TASK gives C4Cl3CoO4Ge (R3) an electron effective mass of 3.69 m_e.

PBEsol predicts that ordered In0.8Ga0.2P (I-4) has an electron effective mass of 0.06 m_e.

r2SCAN gives YVO4 (I4_1/amd) (biaxially strained by -1% in the (100) plane) an electron effective mass of 1.17 m_e.

HSE06 predicts that LaYO3 (R-3) (biaxially strained by +1.5% in the (11-20) plane, cell otherwise fixed) has an electron effective mass of 0.52 m_e.

PBEsol gives Be2Zn5S7 (R3m) (biaxially strained by +3% in the (0001) plane) an electron effective mass of 0.22 m_e.

PBEsol gives NiAs-type BaO (P6_3/mmc) (biaxially strained by -1% in the (10-10) plane) (remark: doubtful) an electron effective mass of 0.52 m_e. Measurements on unstrained BaO (phase not stated) find an electron mass of 0.59 m_e (600 K, Hall mobility).

HSE06 gives BaCaNH (P6_3mc) (under uniaxial strain of +2.4% in the [0001] direction, other dimensions fixed) (remark: doubtful: two programs disagree under PBEsol) an electron effective mass of 2.49 m_e.

r2SCAN predicts that BaSrLaNbO6 (Cm) (remark: doubtful) has an electron effective mass of 1.07 m_e.

LDA predicts that LiVSe2 (R3m) (+1.5% biaxial strain in the (0001) plane, other dimensions held) has an electron effective mass of 1.07 m_e.

r2SCAN-L predicts that Lu6O6SeS2 (P-31m) has an electron effective mass of 0.51 m_e.

PBEsol gives Pb3AsO4F3 (P1) an electron effective mass of 1.22 m_e.

r2SCAN predicts that C10H6Cl2N2S2 (P-1) (at 2 gigapascals) has an electron effective mass of 0.89 m_e.

GLLB-SC predicts that BaBiSe2F (P4/nmm) (+0.5% uniaxial strain parallel to [110]) has an electron effective mass of 0.18 m_e.

PBEsol predicts that La2O3 (Pnma) (biaxially strained by -1% in the (100) plane) has an electron effective mass of 0.78 m_e.

HSE06 gives Ba2CaTe3 (P-3m1) an electron effective mass of 0.36 m_e.

LDA gives C7H8O2Te (P-1) (at 4 gigapascals) an electron effective mass of 1.45 m_e.